Computed values

CCSD(T)//ωB97X-D3(BJ) gives gaseous NOI (name: iodooxonitrogen) (remark: not checked against measurements) a vertical ionization energy of 9.64 eV, an adiabatic ionization energy (AIE) of 9.19 eV, a vertical electron affinity EA_v of 1.44 eV and an adiabatic electron affinity (anion is a weakly bound complex of fragments) of 2.44 eV.
PBEsol on HSE06 geometries gives N on O's site in rutile SnO2 (P42/mnm) (charge 0, spin 1/2, about C2v symmetry) a total nitrogen spin population of 0.86 electrons, a total oxygen spin population of 0.16 electrons and a total tin spin population of -0.01 electrons.
ωB97M-V//ωB97X-D3(BJ) predicts that the gas-phase dissociation InMe(dmp)⁻ → InMe + dmp⁻ (dmp: 3-dimethylaminopropyl) (remark: not checked against measurements) has a ΔE of dissociation at 0 K of 2.36 eV.
DFT (r2SCAN) gives hcp-Ru STGB (10-12)[1-210] with F solute (replacing Ru at the most compressed boundary site, coverage of one solute atom per 0.69 nm²) (remark: this method missed its lab check) a segregation energy ΔE_seg from a bulk Ru substitutional site (negative if bound) of -1.14 eV.